Computed values

An O atom (bonded to 4 Zn; 3.41 Å from the defect) at an O vacancy holding one H (charge +1; as H on metal; the missing O was bonded to 2 In and 2 Zn; nearest metals Zn at 2.0 Å, In at 2.3 Å, In at 2.3 Å, Zn at 3.0 Å and Zn at 3.1 Å) in amorphous In-Ga-Zn-O (In:Ga:Zn = 2:1:3) was studied in r²SCAN (remark: not checked against measurements; a learned potential made the glass; without the cell's charged background, about 0.2 eV higher per unit of positive charge; with the core hole its sign may differ), where its initial-state oxygen 1s core-electron binding energy minus its mean value in the film without defects equals 0.59 eV and its O 1s binding energy shift without final-state effects, relative to the same atom in the absence of the defect equals 0.13 eV.